First-principles data

Within r2SCAN+rVV10//rev-vdW-DF2, the surface reaction AlH(CH3)_ads → AlH_ads + CH3_ads at the Al/Ni-terminated (110) surface of NiAl (remark: the same calculation in rev-vdW-DF2 missed its lab check) is found to have a barrier height from the adsorbed reactant to the transition state of 1.09 eV.

Within r2SCAN+rVV10, one Bi atom on free-standing monolayer 1H-WSe2 with one Se vacancy in the upper face (where it lands from above) is found to have an electrons lost by Bi according to Bader charge analysis of 0.17 e, a Hirshfeld moment on Bi of 0.20 Bohr magnetons, a M_tot of 1 Bohr magnetons and a minimum Bi–W distance of 2.86 Å.

The initial uptake of MoCl5 after the inhibitor aniline (100 Pa; a full layer wherever it stays) on bare Mo(110) versus α-cristobalite SiO2(101) with 4.9 NH2 per nm² (partial pressure of the precursor: 10 Pa) was studied in transition-state theory on r2SCAN+rVV10 (no better than guessing on published processes) (remark: this method missed its lab check on sticking probabilities; first steps on ideal surfaces, not a film's selectivity; the slab has a lower form; this approach missed its lab check on selectivity), where its log10 of the uptake rate on Mo(110) over that on aminated cristobalite (250 °C) equals 0.0.

Substitutional C on the Si site at a stacking fault on the (0001) plane in tantalum silicide TaSi2 (space group P6_222) (1/6[2-1-10] translation across the fault plane) was studied in RPBE on r2SCAN geometries (remark: not checked against measurements), where its E_seg at the site nearest the fault plane, negative for binding equals -0.201 eV and its E_seg at the most stable site near the fault, negative for binding equals -0.720 eV.

the gas-phase ion-pair formation e⁻ + GaMe2(OH) → GaMe2⁺ + OH⁻ + e⁻ was studied in ωB97M-V//ωB97X-D3(BJ) (remark: not checked against measurements), where its 0 K thermochemical limit for the reaction equals 8.83 eV.

Within ωB97M-V//PBE0-D3(BJ), the gas-phase reaction Zn(C2H5)Br → Zn(C2H5) + Br (remark: not checked against measurements) is found to have a reaction enthalpy at 298 K of 390.2 kJ mol⁻¹.

the aqueous cleavage of the Ge-H bond of GeH(SiH3)2-H (a cluster model of SiGe) by F⁻ (3 further explicit waters, etchant at 1 mol/L, direct path with no adduct) was studied in r2SCAN-D4/SMD//B3LYP-D4 (remark: this method missed its lab check), where its Gibbs free energy of association of the separated reactants into the reactant complex at 25 °C equals 35.6 kJ mol⁻¹, its Gibbs energy of activation Δ‡G from separated reactants (germanium–oxygen bond formation, germanium–hydrogen bond cleavage and hydrogen transfer, T = 25 °C) equals 179.8 kJ mol⁻¹ and its G(product complex) − G(separated reactants) at 25 °C equals 54.9 kJ mol⁻¹.

HfCl4 adsorbed on bare (100) face of TiC (at a gas pressure of 10 Pa, in a 1.21 nm² simulation cell) was studied in transition-state theory on r2SCAN+rVV10 (remark: not checked against measurements), where its log10 θeq of the intact molecule at 250 °C, neglecting reactions equals 0.0.

Within HSE06 on r2SCAN geometries, a Zn atom (bonded to 4 O; 2.27 Å from the defect) at an O vacancy holding one H (charge +1; as H on metal; the missing O was bonded to 1 Ga and 2 Zn; nearest metals Ga at 1.7 Å, Zn at 2.2 Å, Zn at 2.3 Å, Ga at 3.2 Å and Ga at 3.4 Å) in InGaZnO4 in the amorphous phase (remark: such values missed their lab check; a learned potential made the glass; the sign means little, as η is near 1) is found to have a ⁶⁷Zn C_Q of 40.7 MHz.

tmeda adsorbed on Co/Si-terminated CoSi(100) (tmeda: tetramethylethylenediamine) was studied in rev-vdW-DF2, where its ZPE change on adsorption equals 0.11 eV, its net Bader charge of the adsorbate equals 0.11 e, its adsorption-induced work function shift Δφ for a surface area of 1.17 nm² per adsorbate equals -1.45 eV and its largest harmonic frequency of the adsorbed species equals 3040 1/cm.

Within ωB97M-V//ωB97X-D3(BJ), the gas-phase dissociative ionization e⁻ + GeH(OMe)2 → GeH(OMe)⁺ + OCH3 + 2 e⁻ (remark: not checked against measurements) is found to have a 0 K thermochemical limit for the reaction of 10.80 eV.

An ordered monolayer of the alkene C20H40 (Si-H* + R-CH=CH2 → Si-CH2CH2R*, R = octadecyl) on H–Si(111) (one H on each surface Si) (coverage 3.13 molecules nm⁻², 2 per surface cell) was studied in rev-vdW-DF2 (remark: this kind of calculation missed its lab check; such changes were mostly too negative), where its surface-dipole contribution to the work function change on coating (vacuum-level step, no band bending) equals -0.68 eV.

the gas-phase reaction HF + Si(OSiH3)3 → H + SiF(OSiH3)3 (second reactant: a molecular model of an E′ centre, which is a threefold Si with an unpaired electron; surface modeled: silica) was studied in CCSD(T)//ωB97X-D3(BJ) (remark: not checked against measurements), where its enthalpy of reaction at 298 K equals -123.1 kJ mol⁻¹.

Within PBEsol (partly with r2SCAN force constants) + T-matrix and Boltzmann transport, a phosphorus dopant on an oxygen site in bixbyite In2O3 (space group Ia-3) (defect charge +1, P in a relaxed off-site position, scattering by free carriers excluded, 1e20 defects per cm³, at 300 K within the RTA) (remark: the same calculation in r2SCAN missed its lab check on dopants that give free carriers; the defect's scattering is probably a little low) is found to have a frequency below which phonons contribute 50% of κL of 1.2 THz and a phonon mean free path at 50% cumulative thermal conductivity of 170 nm.

An O atom (neighbours Zn at 1.92 Å (which has 4 O), Zn at 1.95 Å (5 O), Zn at 1.98 Å (4 O), In at 2.09 Å (5 O)) in amorphous In-Zn-O with In:Zn = 1:1 (pristine, quenched model 3, 1 eV broadening, energies calibrated against the measured ZnO peak) was studied in LAK with a full core hole on r2SCAN geometries (remark: not checked against measurements; a learned potential made the glass), where its maximum cross section σ_max of the sole O K-edge absorption peak equals 1.05 Mb.

the gas-phase ion-pair formation e⁻ + BH2(NMe3) → BH2⁻ + NMe3⁺ + e⁻ was studied in r2SCAN-D4//ωB97X-D3(BJ) (remark: not checked against measurements; a ground state's spin is unsure), where its 0 K thermochemical limit for the reaction equals 8.72 eV.

Within DFT (r2SCAN), a pair made of a manganese dopant on a gallium site and a gallium vacancy in wurtzite GaN (spin magnetic moments of 3 and 4 μB in charge states -2 and -3, respectively) (remark: such barriers missed their lab check, and real ones can be far lower) is found to have a classical barrier for electron capture at charge state -2 (configuration-coordinate diagram) of 0.07 eV, a non-radiative electron-capture barrier by Marcus theory, starting from charge state -2 of 0.06 eV and a hole capture barrier from Marcus theory (initial charge state -3) of 1.09 eV.

The etch reaction MgCl2(s) + 2 C2H6(g) → Mg(C2H5)2(g) + 2 HCl(g) of bulk MgCl2 (space group R-3m) was studied in r2SCAN+rVV10, where its energy of the overall reaction per atom removed equals 7.75 eV.

the gas-phase reaction Ta(OMe)5 + H2 → TaH(OMe)4 + MeOH was studied in PBE0-D3(BJ) (remark: not checked against measurements), where its reaction enthalpy at 298 K equals 110.7 kJ mol⁻¹ and its ΔS_rxn at 298 K and 1 bar equals 45 J/(mol K).

The reaction Si-O + HF → Si-F + H-O of one molecule with one Si-O bond in SiO2 glass (on average for 3 bonds taken as representative) was studied in r2SCAN on r2SCAN+rVV10 geometries (remark: barely checked against measurements; a learned potential made the glass; probably about 0.2 eV too low, to judge by coupled cluster on molecules), where its ETS (vs. free gas + empty glass) equals 1.03 eV and its ΔE‡ relative to the molecule's lowest minimum beside the bond equals 1.32 eV.

Within LC-ωPBE, a first-layer C_Si antisite with one dangling bond and three C nearest neighbors close to the SiO2 interface on the polar surfaces of 4H-SiC (model 4) (0.9 Å into the 4H-SiC from interface 1, the Si face, (0001), of 4H-SiC against SiO2, total charge 0, reaction: C• + H2 → C-H + H) (remark: one path at one site in one model; the same calculation in HSE06 missed its lab check) is found to have an energy of the initial state with respect to the neutral dangling bond plus free H2 of 0.19 eV, a relative energy of the transition state (zero: separated neutral dangling bond and H2 gas molecule) of 0.79 eV, a final-state energy relative to the isolated neutral dangling bond and gas-phase H2 of 0.46 eV and a reaction energy at infinite separation of reactants and products of 0.34 eV.

polar orthorhombic (Pca21) HfO2 with Al on 6.25% of the cation sites and V on 6.25% of the cation sites (stress-free, one quasi-random Hf28Al2V2O64 cell) was studied in DFT (r2SCAN), where its average clamped static dielectric constant equals 30.1, its long-axis (a) static dielectric constant, strain-clamped equals 20.3, its clamped static relative permittivity along b equals 32.7 and its clamped static relative permittivity along the polar axis c equals 37.2.

An O atom (neighbours Ga at 1.91 Å (which has 4 O), In at 2.16 Å (5 O), In at 2.18 Å (6 O), In at 2.33 Å (6 O); 2.5 Å from the defect) at an O vacancy (charge 0; the missing O was bonded to 3 In and 1 Ga; nearest metals In at 2.1 Å, In at 2.1 Å, Ga at 2.2 Å, In at 2.4 Å and In at 2.6 Å) in amorphous In-Ga-Zn oxide (In:Ga:Zn = 3:1:1) (1 eV broadening, energy scale calibrated to ZnO's measured peak) was studied in LAK with a full core hole on r2SCAN geometries (remark: not checked against measurements; a learned potential made the glass; it may ionize in a larger cell), where its X-ray absorption cross-section σ at O K-edge peak 1 of 4 equals 1.01 Mb, its cross section at the 2nd of 4 maxima in the O K-edge NEXAFS equals 0.79 Mb, its peak absorption cross section σ_peak at the oxygen K edge (3rd peak out of 4) equals 0.64 Mb and its photoabsorption cross-section σ at O K-edge peak 4 of 4 equals 0.37 Mb.

Within DD-PBE0 on HSE06 geometries, a pair made of a germanium vacancy and fluorine in an interstitial position in zinc-blende Si0.5Ge0.5 (space group F-43m) (an ordered alloy, charge -2, spin 1/2, about Cs symmetry, nucleus: F with 1 Si at 1.62 Å, part of the defect, 2.77 Å from the atom with the most spin) is found to have a net unpaired spin inside the atomic Voronoi polyhedron of 0.021 electrons.

CCCC* → 2 C2* on Rh(211) was studied in harmonic transition-state theory on optB88-vdW//rev-vdW-DF2 (remark: the same calculation in rev-vdW-DF2 missed its lab check on barriers), where its lg(k_fwd/s⁻¹) at 200 °C equals 6.1, its lg(k_fwd/s⁻¹) at 300 °C equals 7.4, its lg(k_fwd/s⁻¹) at 400 °C equals 8.3 and its log10 kb (s⁻¹ per site, unit coverages) at 300 °C equals 0.4.

Within DD-RSH-CAM, a silicon dopant on an oxygen site in ferroelectric LiTaO3 (space group R3c) is found to have a Si–O nearest-neighbour bond length for charge +6 of 1.78 Å, an off-center displacement of Si (charge state +6) of 3.24 Å, a Si–O nearest-neighbour bond length for charge +4 of 1.81 Å, an off-center displacement of Si (charge state +4) of 2.05 Å, a Si–O nearest-neighbour bond length for charge +2 of 1.69 Å and an off-center displacement of Si (charge state +2) of 1.09 Å.

Within PBE0-D3(BJ) on r2SCAN+rVV10 geometries, the reaction P-O + NH3 → P-NH2 + H-O of one molecule with one P-O bond in P-doped amorphous SiO2 (PSG) with eight Si atoms for every P atom (simulation cell Si32P4O74) (for cleavage of one 1.58 Å bond chosen for its low final-state energy, with attack on P bound to 4 O and the leaving O bridging 1 P and 1 Si at 147°) (remark: barely checked against measurements; the glass is a bond-switching model; other bonds change too; probably about 0.2 eV too low, to judge by coupled cluster on molecules; the highest of 2 saddles; the H passes by way of another atom; includes the molecule's move from another atom, where it may react more easily; a higher saddle may lie on the way) is found to have a ΔE‡ relative to the molecule's lowest minimum beside the bond of 1.66 eV.

cation-codoped polar orthorhombic ZrO2 containing Sc (6.25% of cation sites) and Ta (6.25% of cation sites) (fully relaxed, one Zr28Sc2Ta2O64 SQS, uniform shift-across (SA) switching path through Pbcm, O passing through the cation planes) was studied in DFT (PBEsol) (remark: the same calculation in r2SCAN+rVV10 missed its lab check; real films switch at far lower fields), where its intrinsic coercive field for forward switching, from the steepest slope of the energy path equals 14.6 MV/cm and its intrinsic coercive field from max. dE/dP along the path, backward switching equals 14.5 MV/cm.

the splitting of a free CHBrI2 molecule into neutral CBrI2 and H fragments was studied in ωB97M-V//ωB97X-D3(BJ) (remark: not checked against measurements), where its BDE at 0 K equals 3.92 eV.

gaseous MnOBr (name: bromooxomanganese) was studied in ωB97M-V//ωB97X-D3(BJ) (remark: not checked against measurements; spin-contaminated), where its ionisation energy (vertical) equals 10.36 eV, its AIE (cation rearranges) equals 9.49 eV, its VEA equals 2.53 eV, its adiabatic electron affinity (EA_a) equals 2.68 eV and its anion vertical detachment energy equals 2.85 eV.

Within HSE06 ΔSCF on r2SCAN+rVV10 geometries, a surface Hf atom (bonded to 6 O, and to Cl of the adsorbate; 1.6 Å below the adsorbate-free surface's top heavy atom; one of 2 alike) beside the adsorbed product of the step O-H* + Si(nPr)Cl3 → O-Si(nPr)Cl2* + HCl on hydroxylated monoclinic HfO2(-111), with 2.3 terminal OH and 2.3 bridging OH per nm² (coverage 0.76 per nm²) (remark: its lab check passed, but had no case like this; the product may have lower forms; less sure for a transition metal in a compound) is found to have a ΔEB(Hf 4f7/2) relative to the substrate line of 0.24 eV.

Within r2SCAN+rVV10, the reaction NH2* + phenol → OPh* + NH3 on amorphous Si3N4 with 4.3 NH2 and 4.3 NH per nm² (1.16 nm² cell) (remark: not checked against measurements; its edge-sharing tetrahedra may be unusually reactive; one patch of a glass that a learned potential made; the slab has a lower form) is found to have a reaction energy with the products still adsorbed, referenced to the separated reactants of -1.25 eV, a reaction energy from the separated reactants to the separated products of -0.73 eV and an energy required to desorb the gaseous product of 0.51 eV.